Calculations on HfCp(NMe2)3 adsorbed on Si0.5Ge0.5(100)-(2×1), with one H on each dimer atom (molecularly adsorbed at 0.82 per nm²) with r²SCAN+rVV10 (remark: one random arrangement of the alloy) yield an adsorbate net charge from Bader analysis of 0.01 e and a ΔE_vac on adsorption of -0.26 eV.
With HSE06 on r²SCAN geometries, we obtain for an H on metal at an O vacancy holding two H (charge +2) in amorphous indium zinc oxide with an atomic In:Zn ratio of 1:3 (remark: such values missed their lab check, which had only other elements; a learned potential made the glass) an unsigned quadrupolar coupling C_Q of the ²H nucleus, average of 4 sites of 0.047 MHz, a ²H quadrupole coupling e²qQ/h (C_Q), smallest magnitude among 4 sites of 0.039 MHz, a largest ²H NMR quadrupolar coupling magnitude C_Q in a set of 4 sites of 0.054 MHz and a SD (1σ) of abs(C_Q) for ²H over 4 sites of 0.007 MHz.